Computed values

YCdAl intermetallic (Cmcm) by r2SCAN meta-GGA → density of states N(E) averaged over approximately EF ± 0.4 eV 0.558 states/eV per atom